Calculated properties

LuHfTaO6 (P212121), (201) surface, against: GaAs
functional: band alignment (HSE06, as a correction to r2SCAN)
remark: about 0.7 eV less on a face of like energy
HSE06 barrier min(Φ$_{e}$, Φ$_{h}$) for injection from GaAs at the most stable surface: 2.19 eV

Ho$_{2}$MgGeO$_{6}$(100) surface (No. 29)
functional: band alignment (HSE06, as a correction to r2SCAN)
HSE06 barrier min(Φ$_{e}$, Φ$_{h}$) for injection from GaAs at the most stable surface: 1.61 eV